Computed values

Crystal & Space group & Theory & Net magnetic moment [μB/atom] \\
\hline
Sr$_2$MnSnO$_6$ & R$\bar{3}$ & DFT (r2SCAN) & 0.00 \\
Pb$_3$Mo$_2$F$_{12}$ & R3 & DFT-PBEsol & 0.00 \\
(PH$_4$)(HS) & P4/nmm & r2SCAN+rVV10 & 0.00 \\
Li$_3$Be$_2$B & R$\bar{3}$m & DFT (r2SCAN) & 0.00 \\
HfZr$_5$Pt$_3$ & Fmmm & DFT (r2SCAN) & 0.00 \\
Cs$_4$Cu$_3$F$_8$ & Immm & DFT-PBE & 0.00 \\
Li$_2$YGe & Fm$\bar{3}$m & DFT (r2SCAN) & 0.00 \\
ordered Na$_{0.5}$Li$_{0.5}$BF$_4$ & Ima2 & r2SCAN0 & 0.00 \\
Cs2NaInSb2 & Ibam & r2SCAN+rVV10 & 0.00 \\
CsCoVF$_6$ & Imma & r2SCAN+U & 0.11 \\
CdAsO$_2$Cl & P1 & HSE06+D3 & 0.00 \\
BiHgF$_5$ & P3m1 & DFT (r2SCAN) & 0.00 \\
Al$_2$(CN$_2$)$_3$ & C2/m & DFT (r2SCAN) & 0.00 \\
Hf$_2$OsRhP$_2$ & P2$_1$/m & DFT (r2SCAN) & 0.00 \\
KSr$_2$GdTe$_4$ & I4/mmm & r2SCAN+rVV10 & 0.00 \\
Pd$_{15}$Tl$_4$Pb & P4/mmm & DFT (r2SCAN) & 0.00 \\
K2Pb2TeSe2 & Fdd2 & r2SCAN+rVV10 & 0.00 \\
LuTiSi & P4/nmm & DFT (r2SCAN) & 0.18 \\
NaFeF$_4$ & Fdd2 & r2SCAN+U & 0.00 \\
Rb$_3$Sb$_2$Br$_9$ & P$\bar{3}$m1 & DFT (r2SCAN) & 0.00 \\
WRe$_2$B & Cmcm & DFT-PBE & 0.00 \\
CsGaO$_2$ & Fd$\bar{3}$m & DFT (r2SCAN) & 0.00 \\
H$_5$P$_3$O$_{10}$ & P1 & DFT (r2SCAN) & 0.00 \\
KLi2Gd2As3 & P-6m2 & DFT (r2SCAN) & 1.75 \\